Calculations on Al (Fm-3m) (in hydrostatic tension) with RPBE (remark: not checked against measurements) yield a theoretical strength in hydrostatic tension at the first true-stress peak of 11.3 GPa and a mean linear strain ε$_{eng}$ at σ$_{peak}$ of 14 %.
Calculations on ZrO$_2$ (polar orthorhombic, No. 29) doped with Gd on 3.12% of cation sites and F on 1.56% of anion sites (σ = 0, Zr$_{31}$GdO$_{63}$F SQS (one configuration), monodomain, direction 1 = longest axis, direction 3 = +P defined from the fluorite structure) with DFT-LDA (remark: not checked against measurements) yield an elastic modulus C11 of 395 GPa, an elastic modulus C22 of 389 GPa, an elastic modulus C33 of 368 GPa, an elastic modulus C23 of 133 GPa, an elastic modulus C13 of 128 GPa and an elastic modulus C12 of 164 GPa.
With rev-vdW-DF2, we obtain for CN overlayer on Rh(211) (cell cross-section 1.07 nm^2) an E$_f$/adsorbate (mean) at 9.4 per nm², gas references CH$_4$, NH$_3$ and H$_2$ of 2.26 eV, an E$_f$/adsorbate (mean) at 10.3 per nm², gas references CH$_4$, NH$_3$ and H$_2$ of 2.35 eV and an E$_f$/adsorbate (mean) at 11.2 per nm², gas references CH$_4$, NH$_3$ and H$_2$ of 2.54 eV.
With PBE0-D3(BJ)//ωB97X-D3(BJ), we obtain for cleavage of the Rh(CO)–N$_2$ bond in gas-phase Rh(CO)(N$_2$) (remark: not checked against measurements) an energy required to break the bond at T = 0 K of 0.87 eV.
Calculations on a free-standing (001) slab of nonpolar orthorhombic (Pbcn) HfO$_2$ with 5 cation layers (indices based on a 4.9 × 5.7 × 5.2 Å unit cell, bare surfaces) with r2SCAN+rVV10 (remark: not checked against measurements) yield an average Bader charge per cation in cation layer 1 from each surface, both sides averaged of 2.60 e, an average Bader charge per cation in cation layer 2 from each surface, both sides averaged of 2.66 e and an average Bader charge per cation in cation layer 3 from each surface, both sides averaged of 2.67 e.
With TASK on r2SCAN+rVV10 geometries, we obtain for a short-circuited Ru(0001)/Hf$_{0.5}$Zr$_{0.5}$O$_2$(111)/Ru(0001) capacitor with a polar Pca2_1 film (6 cation layers, ordered alloy, hcp Ru strained to match the film, abrupt interfaces, single domain, P referenced to cubic fluorite, 1/2 extra O per outermost cation at the top interface, P pointing away from that interface) (remark: not checked against measurements) an n-type Schottky barrier shift at the top interface with respect to the stoichiometric case of 0.59 eV.
Calculations on PhSH adsorbed on bare Ru(0001) (coverage 0.99 × 10¹⁴ cm⁻², molecular state) with vdW-DF2 (remark: at best metastable, as a reacted form is lower in r2SCAN+rVV10) yield a shortest bond from adsorbate S to surface Ru of 2.51 Å.
With PBE0-D3(BJ)//ωB97X-D3(BJ), we obtain for the gas-phase dissociative electron attachment e⁻ + TiCp2Cl2 → TiCp2Cl + Cl⁻ (remark: not checked against measurements) a thermochemical threshold at 0 K of -0.44 eV.